First-principles data

rubidium hexafluorostannate [P-3m1]; DFT-r2SCAN (remark: without LO-TO splitting); highest optical phonon frequency at Γ 564 cm⁻¹
NaPdAg6 [Fm-3m]; DFT-PBE; net magnetic moment μ 0.00 μ_B/atom